Calculated properties

formula	space group	method	result
hexagonal Ba2Cu2PSb	P-6m2, hexagonal	r2SCAN+rVV10	width of hyperbolic range 0.07 eV; mean interband ε2 from 800 to 2500 nm 2.1
Sr4Au3Bi	I4/mmm	r²SCAN	mean Bader basin volume (Sr) 20.1 Å³; mean Bader basin volume (Au) 37.3 Å³; mean Bader basin volume (Bi) 45.1 Å³
rhombohedral Fe7Nb2Ta4	R-3m, rhombohedral	r²SCAN	states at the Fermi level 0.79 per eV per atom
C6H16N2O6P2Pb	C2/c	r2SCAN+rVV10	field gradient Vzz (N) -8.56 ×10²¹ V/m²; field gradient's asymmetry (N) 0.07; quadrupole coupling size (N) 4.23 MHz; highest NQR line (N) 3.24 MHz; field gradient Vzz (Pb) -18.1 ×10²¹ V/m²; field gradient's asymmetry (Pb) 0.09
hexagonal In2La3Mg3Tl	P-62m, hexagonal	r²SCAN	interband ε2 (0.5 eV) 24; interband ε2 (0.75 eV) 41; interband ε2 (1 eV) 36; interband ε2 (1.25 eV) 37; interband ε2 (1.5 eV) 34; interband ε2 (2 eV) 29
KCrW2O8	P-3m1	r2SCAN+U	mean Bader basin volume (K) 19.0 Å³; mean Bader basin volume (Cr) 7.5 Å³; mean Bader basin volume (W) 11.8 Å³; mean Bader basin volume (O) 17.5 Å³
C2PbZr3 MAX phase	-	r²SCAN	energy of formation -0.90 eV/atom
monoclinic BCaH3NiO10P2	C2/c, monoclinic	r2SCAN+U shifted to the HSE06 gap	refractive index at 589 nm (at 47° from c) 1.63; refractive index at 589 nm (along b) 1.65; refractive index at 589 nm (at 20° from a) 1.67
monoclinic As4HfNi4TiZr	Pm, monoclinic	r²SCAN	volume 15.5 Å³/atom
monoclinic Mo3PtRh6	P2_1/m, monoclinic	r²SCAN	states at the Fermi level per eV per atom of its element (Mo 4d) 0.79; states at the Fermi level per eV per atom of its element (Rh 4d) 0.78; states at the Fermi level per eV per atom of its element (Pt 5d) 0.68
triclinic F8HgKPd2	P-1, triclinic	HSE06	calculated least direct gap 0.39 eV
CrSbSe	P213	r²SCAN	mean Bader charge (Cr) 0.98 e; mean Bader charge (Sb) -0.12 e; mean Bader charge (Se) -0.85 e